According to GGA-PBEsol, an O atom occupying a F lattice site (O_F) in rhombohedral platinum silver fluoride PtAgF6 (R-3) (1 out of 24) has a density of states within about 0.4 eV of the Fermi level of 0.697 states/eV per atom. At the BLYP level, tetragonal strontium palladium silicide SrPd2Si2 (I4/mmm) (remark: doubtful: it includes the strain energy of another functional's geometry) shows a formation energy of -0.64 eV/atom. At the r²SCAN level, the (100) surface of SnHgS2 (P-1) (11.2 Å film) shows a work function of 5.20 eV. According to SG4, orthorhombic hafnium zirconium titanium germanide HfZr3Ti4Ge4 (Amm2) has a density of states within about 0.4 eV of the Fermi level of 0.944 states/eV per atom. At the r2SCAN+rVV10 level, a neutral Mo vacancy defect (Va_Mo) (site 1 of 2) in trigonal molybdenum vanadium tin sulfide Mo2VSnS8 (P3m1) (supercell of 36 atoms) shows a mean outward shift of the defect site's first shell of neighbours of 0.061 Å and a largest shift of a host atom of 0.331 Å. According to HSE, VCr2AlB4 (Pmmm) has a density of states within about 0.4 eV of the Fermi level of 0.246 states/eV per atom. According to LDA, a neutral Sr vacancy defect (Vac_Sr) in tetragonal Sr-Ag-Ga compound Sr2Ag5Ga3 (P-4m2) (supercell of 30 atoms) has a density of states within about 0.4 eV of the Fermi level of 0.355 states/eV per atom. According to SCAN, a Zn atom occupying a Ga lattice site (Zn_Ga) (next to 3 As and 1 P) in orthorhombic Ga3Al3PAs5 (Pmm2) (1 out of 6) (remark: doubtful: it includes the strain energy of another functional's geometry) has a substitution energy of 0.93 eV. At the BLYP level, monoclinic Mn-Pt compound MnPt5 (C2/m) (remark: not the ground state) shows a magnetic moment of 0.71 μB/atom. At the LDA level, the (110) facet of tetragonal Sc-Ru-Ni compound Sc2RuNi (P4/mmm) (film 9.0 angstroms in thickness) shows a work function of 3.71 eV. According to LDA, a Te atom occupying a Se lattice site (Te_Se) (next to 3 W) in rhombohedral TaWS2Se2 (R3m) (1 out of 8) (remark: doubtful: it includes the strain energy of another functional's geometry) has a substitution energy of 0.83 eV. According to HSE, monoclinic Na2Lu2S3O (C2) (remark: doubtful: the cell's symmetry or starting geometry may have kept it from a lower structure) has a volume of 19.5 Å³/atom. At the r2SCAN+SOC level, the (10-10) surface of Sc2Pt3Sn (P-3m1) (4.0 Å film) (remark: doubtful: it includes the strain energy of another functional's geometry) shows a surface energy of 1.34 J/m2. At the r²SCAN level, monoclinic In-Ga-Bi compound In6Ga2Bi (C2/m) shows a computed band gap of 0.00 eV. At the GGA-PBEsol level, the (100) facet of tetragonal calcium nickel oxide CaNiO3 (I4/mcm) (film 10.1 angstroms in thickness) (remark: doubtful: the cell isn't fully relaxed) shows a work function of 5.99 eV. At the r²SCAN level, the (11-20) surface of NiCu2Al (R3m) (6.5 Å film) shows a surface energy of 1.67 J/m2. At the N12 level, the (001) surface of Li2GeF6 (P42/mnm) (8.8 Å film) shows an ionization potential of 8.59 eV. At the LDA+U level, rhombohedral calcium nickel oxide CaNi4O8 (R-3m) shows a computed gap between filled and empty levels of 0.392 eV. According to GGA-PBEsol, the (110) facet of tetragonal ordered Mg0.5Zn0.5Sc (P4/mmm) (film 9.4 angstroms in thickness) has a surface energy of 1.28 J/m2. According to r²SCAN, the (11-20) surface of TiNb3C3 (R3m) (4.6 Å film) has a mean distance to the nearest neighbour of 2.040 Å, a distance between the film's outermost nuclei of 3.118 Å and a shortest distance between two atoms of 1.957 Å. At the r²SCAN level, a film with its surfaces parallel to the (111) planes of V-Pd compound VPd3 (thickness ≈ 11 Å, Pt substituted for the outermost Pd) shows a magnetic moment of 0.35 μB/atom. According to r2SCAN+rVV10, the (10-10) surface of InGa3Al2N6 (P31m) (9.6 Å film) has an electron affinity of 3.90 eV. At the r2SCAN+SOC level, the (10-10) facet of hexagonal Mn-Al compound MnAl5 (P-62m) (film 4.0 angstroms in thickness) shows a magnetic moment of 0.57 μB/atom. At the SOGGA level, the (11-20) facet of hexagonal tantalum tungsten molybdenum phosphide TaW2MoP4 (P-6m2) (film 8.1 angstroms in thickness) (remark: doubtful: it includes the strain energy of another functional's geometry) shows a surface energy of 2.86 J/m2. According to HSE, the neutral C interstitial (C_i) in tetragonal ordered Hf0.5Zr0.5Zn (P4/mmm) (vs. pure elements, 32 atoms/cell) (remark: doubtful: it includes the strain energy of another functional's geometry) has a formation energy of 0.32 eV. According to GGA-PBEsol, the (100) facet of tetragonal scandium cobalt carbide ScCoC2 (P4/nmm) (film 5.0 angstroms in thickness) has a density of states within about 0.2 eV of the Fermi level of 0.596 states/eV per atom. At the r²SCAN level, a neutral O vacancy in HfGeO4 (C2/c) (24-atom cell, from the pure elements) shows a formation energy of 4.46 eV. At the GGA-PBEsol level, monoclinic scandium bismuth selenide ScBiSe3 (P21/m) shows a volume of 27.0 Å³/atom. According to SevenNet-l3i5 (machine-learned potential), an O atom occupying a C lattice site (O_C) (site 1 of 3) in trigonal Hf5TiC3N3 (P3m1) (1 out of 9) has a substitution energy of -3.16 eV. According to HSE, a Zr atom occupying a Ti lattice site (Zr_Ti) in monoclinic K2TiBr4I2 (C2/m) (1 out of 4) has a computed widest gap near the Fermi level of 2.507 eV and a computed gap between filled and empty levels of 2.507 eV. At the r²SCAN level, rhombohedral Mn-Fe-Ni compound MnFe3Ni (R3m) shows a computed band gap of 0.00 eV. At the HSE level, a film with its surfaces parallel to the (001) planes of Ag-Cu compound Ag4Cu5 (parent-cubic {531} orientation, thickness of about 12 Å, with replacement of the outermost silver by aluminum) shows a density of states within about 0.2 eV of the Fermi level of 0.276 states/eV per atom.